DFT results

According to B2GP-PLYP-D3(BJ)//ωB97X-D3(BJ), the gas-phase dissociative electron attachment e⁻ + Rh(acac)(C4H6) → Rh(C4H6) + acac⁻ (acac: acetylacetonato, ligand: butadiene) (remark: not checked against measurements) has a thermochemical threshold energy at 0 K of 1.88 eV. According to HSE06 hybrid DFT, H interstitial near the amorphous HfO₂/amorphous InGa₃Zn₂O₈ interface (z = 4.9 Å into a-InGa₃Zn₂O₈ (z = 0 at interface 1), nearest bonded atoms 1 O at q = +1, 1 Ga and 1 Zn at q = -1) (remark: one site in one model; one charge is only metastable; the glass itself may hold the carrier; its depth differs with its charge; this method missed its lab check; includes rebonding) has a mass-weighted displacement ΔQ between the charge states (+1/-1) of 16.1 amu^½ Å. According to r2SCAN meta-GGA, interstitial O at the coincidence interface of Si-terminated NiSi2(111) with Ta-terminated WC-type TaN(0001) (most stable interstitial site, one solute atom per 0.88 nm², matched at 7:12 surface cells, rotated by 10.9°, TaN strained by -1% and -1%) (remark: not checked against measurements; an idealized interface, with no sites tried inside the TaN) has a segregation energy from an interstitial site in bulk NiSi2 (negative if bound) of -1.94 eV. At the DD-PBE0 level, interstitial H₂ in amorphous In-Zn-O (In:Zn = 5:1) (average over void-adjacent sites, EF = EC, referenced to gas-phase H₂) (remark: a learned potential made the glass; not checked against measurements) shows a formation energy (charge 0, where H2 stays whole) of 0.23 eV. At the r2SCAN+rVV10 level, the etch step (*O)2SiF2 + NH3(g) → (*O)SiF2(NH2) + *OH (NH3 breaking the Si-O back bond; once the site has reacted with 1 HF) on amorphous SiO₂ with a surface OH concentration of 4.1 × 10¹⁴ cm⁻² (site: Si, initial bonds: F 1.57 Å, F 1.58 Å, O 1.59 Å, O 1.61 Å, bond broken: 1.59 Å, cell area: 1.45 nm²) (remark: not checked against measurements; one patch of a glass that a learned potential made; one site of one small amorphous model; other bonds change too; the surface is metastable, as it has a lower form) shows a reaction energy (from the separated reactants to the product) of -0.03 eV. At the r2SCAN+rVV10 level, t-phase HfO₂ (P42/nmc) doped with 12.5% Y (cation-site basis) and 6.25% F (anion-site basis) (zero external stress, random alloy modelled by one Hf₂₈Y₄O₆₀F₄ SQS) (remark: the tetragonal cell is distorted, and is tetragonal only on average) shows a density of 9.779 g/cm³ and an effective polar phonon frequency of 218 cm-1. According to binary-encounter-Bethe (BEB) theory on Hartree-Fock orbitals with an ωB97M-V threshold, gaseous PbBr2 (name: lead dibromide) (remark: not checked against measurements; too low, as an outer core shell is left out) has a total electron-impact ionization cross section at 10 eV of 0.0488 Å², a total electron-impact ionization cross section at 12 eV of 0.932 Å², a total electron-impact ionization cross section at 15 eV of 3.44 Å², a total electron-impact ionization cross section at 20 eV of 6.73 Å², a total electron-impact ionization cross section at 30 eV of 10.3 Å² and a total electron-impact ionization cross section at 50 eV of 12.4 Å². At the a mean-field microkinetic model on optB88-vdW//rev-vdW-DF2 (worse than guessing on published processes) level, thermal ALD of Mo on Mo(110) from Mo((CH3)3CN)2Cl2, then O2, then H2 (doses: 10 Pa for 2 s then 100 Pa for 10 s then 100 Pa for 10 s, with 5 s purges) (remark: this model missed its lab check; the model has no sink for the precursor's carbon, so any that stays limits growth; saturation is unsure, as dense layers rebuild the surface; no growth of Mo, with solid MoO2 favoured; that may be false, as this functional puts deposition too far uphill) shows a net Mo growth per cycle (100 °C) of 0.00 atoms/nm², a net Mo growth per cycle (200 °C) of 0.00 atoms/nm², a net Mo growth per cycle (300 °C) of 0.00 atoms/nm² and a net Mo growth per cycle (400 °C) of 0.00 atoms/nm². According to ωB97X-D3(BJ), gaseous GaF3(py)⁻ (doublet, anion of: trifluoro(pyridine)gallium) has a zero-point energy of 2.559 eV. At the harmonic transition-state theory on rev-vdW-DF2 level, the reaction CpH* → (Cp)* + H* on Sc/Si-terminated ScSi(010) (axes c < a < b) (remark: this method missed its lab check on barriers) shows a log10 of the forward rate constant in s⁻¹ (200 °C) of 11.2, a log10 of the forward rate constant in s⁻¹ (300 °C) of 11.5, a log10 of the forward rate constant in s⁻¹ (400 °C) of 11.7, a log10 of the backward rate constant in s⁻¹ (300 °C, per site at unit coverages) of 2.3 and a log10 of the reaction probability per collision from the gas (300 °C) of 0.0. According to r2SCAN meta-GGA, wurtzite-type AlN with boron substituted on 12.5% of the cation sites (zero stress, one Al₄₂B₆N₄₈ SQS supercell, coherent switching path through the planar layered-hexagonal structure) (remark: not checked against measurements) has a switching barrier of 295.7 meV per formula unit and an energy of the reversed state relative to the start, with the dopants left in place of 0.3 meV per formula unit. According to r2SCAN+rVV10, Si-alloyed polar Pca2₁ ZrO₂ with Si on 6.25% of cation sites (coherent with the (001) plane of the polar phase at +2% biaxial strain, in its own most stable orientation, one SQS supercell (Zr₃₀Si₂O₆₄)) (remark: the best-oriented polar phase is strongly distorted) has an effective coordination number of Si of 4.5, a mean bond length of Si of 1.719 Å, an effective coordination number of Zr of 6.2, a mean bond length of Zr of 2.132 Å, an effective coordination number of O of 2.9 and a mean bond length of O of 2.083 Å. At the HSE06 hybrid DFT level, Al on Zn's site next to interstitial O in InGaZnO4 [P2/m] (Ga and Zn ordered in rows, charge 0, spin 1/2, about C1 symmetry, nucleus: Ga with 4 O at 1.82 to 1.91 Å, 3.43 Å from the atom with the most spin) (remark: this charge is never the stable one; the isotropic part lacks core polarization) shows an isotropic ⁶⁹Ga hyperfine coupling a of -41.0 MHz and an axial ⁶⁹Ga hyperfine coupling b (A∥ = a + 2b) of 3.30 MHz. According to HSE06 hybrid DFT, 12.5 cat.% Si-doped tetragonal HfO₂ (P42/nmc), dopants filling adjacent cation planes in turn normal to the polar-phase c axis (fully relaxed Hf₂₈Si₄O₆₄ supercell) (remark: not checked against measurements; the tetragonal cell is distorted, and is tetragonal only on average) has a shortest edge of the pseudocubic cell of 5.006 Å, a middle edge of the pseudocubic cell of 5.007 Å and a longest edge of the pseudocubic cell of 5.230 Å. At the rev-vdW-DF2 level, one Li atom on a perfect, vacancy-free 1H-TaS₂ ML sheet (freestanding) (TS for passing through the sheet) shows a deformation energy of the sheet of 1.50 eV. According to r2SCAN-D4/SMD//B3LYP-D4, the aqueous cleavage of the In-As bond of In(OH)2(H2O)-AsH2 (a cluster model of InAs) by H2SO4 (3 further explicit waters, etchant at 1 mol/L, its parts already together, a path on which the metal first binds the new group) (remark: this method missed its lab check; includes the metal's uptake of water; the metal may hold too few waters) has a Gibbs energy of the product complex relative to the separated reactants (25 °C) of -32.2 kJ/mol. According to PW6B95-D3(BJ)//ωB97X-D3(BJ), the pre-reaction complex of the gas-phase ligand exchange MoO₂Cl₂ + AlH(CH₃)₂ → MoH(O)₂Cl + Al(CH₃)₂Cl (spin multiplicity 1) (remark: not checked against measurements) has an enthalpy at 298 K relative to the separated reactants of -84.7 kJ/mol. According to HISS, aluminum on gallium's site with extra fluorine near the interface of amorphous SiO₂ on amorphous InGaZnO₄, model 2 (4.1 angstroms inside the InGaZnO₄ (amorphous) from interface 1) (remark: one site in one model; shallow levels aren't counted; includes a wider rearrangement of the stack) has a stable charge with the Fermi level at the VBM of amorphous InGaZnO4 of 1 e and a stable charge with the Fermi level at the CBM of amorphous InGaZnO4 of -1 e. At the r2SCAN+rVV10 level, a free-standing (011) slab of polar orthorhombic (Pca21) ZrO₂ with 8 cation layers (bulk P along [001], H₂O surface density of 2 per 38 Å² on each of the two faces) (remark: not checked against measurements; it may have no barrier to the lower form; sensitive to the arrangement of H; only metastable; the k-mesh can miss a band edge) shows an ionisation energy (polarization's positive face) of 4.34 eV, an ionisation energy (polarization's negative face) of 6.39 eV, an electron affinity (polarization's positive face) of 1.05 eV, an electron affinity (polarization's negative face) of 3.11 eV and a calculated band gap (counting any surface states) of 3.28 eV. According to r2SCAN + a wind-force scattering model, the jump of one solute Ir atom into a neighboring Au vacancy in Au [Fm-3m] (2.92 Å jump with fractional vector 0, 0.5, 0.5) (remark: this method missed its lab check; may depend on the cell's size) has an electron-wind coefficient K, the wind's effective charge times the resistivity (negative if pushed along the electron flow) (current along the jump) of -384 μΩ cm. According to r2SCAN+rVV10, one triplet O2 molecule in porous organosilicate glass (SiCOH) with two methyl groups to three Si (modelled as Si27C18O45H54) (at one cell's bottleneck, centred 2.62 Å from the nearest atom of the undisturbed glass, closest contact O to H 2.75 Å) (remark: the glass is a bond-switching model; the search can miss sites where the gas takes an electron or reacts; a lower path may be missing; the top is approximate, as no saddle converged) has a length of the hop over the barrier of 3.1 Å, a largest net move of an atom of the glass in the hop over the barrier of 0.1 Å, a barrier of that single hop from its shallower side (at coarser settings) of 0.03 eV and a barrier of that single hop from its deeper side (at coarser settings) of 0.03 eV. According to RPBE//r2SCAN+rVV10, the etch step (*Si)CF3 + F2(g) → *SiF + CF4(g) (F2 breaking the last C-Si back bond; once the site has reacted with 2 F2; C in place of the reacting Si atom) on Si(100)-(2×1):F with one F per dimer atom (supercell cross-section 1.18 nm²) (remark: not checked against measurements; may include the relief of strain in an etched pit) has a reaction energy (from the separated reactants to the separated products) of -6.73 eV. According to r2SCAN with semicore states, an O atom (bonded to 1 In and 2 Ga at 1.81 to 2.12 Å) in amorphous indium gallium zinc oxide with an atomic ratio of In:Ga:Zn = 2:2:1 (pristine, quenched model 2) (remark: such values missed their lab check; a learned potential made the glass) has a quadrupole coupling C_Q of ¹⁷O of -4.23 MHz. According to PBEsol + Landauer transport, the Σ39 (752)[-111] symmetric tilt grain boundary in bcc W (remark: the same calculation in r2SCAN missed its lab check) has a specific resistance of 1.23 fΩ m², a mean electron reflection probability of 52.9 % and a Landauer conductance per area of 0.4291 ×10¹⁵ S/m².